Calculated properties

When LiMnCl3 (R-3) is calculated with HSE06 (remark: doubtful: it includes the strain energy of another functional's geometry), the enthalpy of formation is -1.73 eV per atom. We ran r²SCAN on V6Ga2CN (C2/m) and found that its enthalpy of formation is -0.65 eV per atom. We ran HSE06 on MgGaAlSeS2Te (P1) and found that its enthalpy of formation is -0.99 eV per atom. When SrAgO2 (C2/m) is calculated with MACE-MPA-0 (machine-learned potential), the enthalpy of formation is -1.61 eV per atom.